Simulation summary

zinc oxide (F4̄3m, #216) / PBEsol+D3(BJ) / ΔE relative to P42/mnm -32.79 meV atom⁻¹